First-principles data

bare Mo(110), reaction WCl4* → WCl3* + Cl* (further dissociation; following WCl5 → WCl4* + Cl*; the grafted W is bonded to four Mo of the surface), 1.12 nm² cell by r²SCAN+rVV10 (remark: not checked against measurements) => reaction energy for forming the product at the most favorable site found -0.04 eV